| Formula | Symmetry | Theory | Formation energy from the elements [eV atom⁻¹] |
|---|---|---|---|
| Ru₂SiW | P4/mmm | GGA-PBEsol | -0.40 |